Simulation summary

We ran DD-PBE0 on amorphous InGaZnO4 (quenching rate = 270 K/ps) containing one interstitial O2 molecule (average over sites adjacent to voids) (remark: a learned potential made the glass; not checked against measurements; it may sooner change its charge at most sites; a lower hop is often missed; one hop doesn't show how mobile it is) and found that its lowest single-hop barrier (charge 0, O2 moves to another place) is 1.60 eV.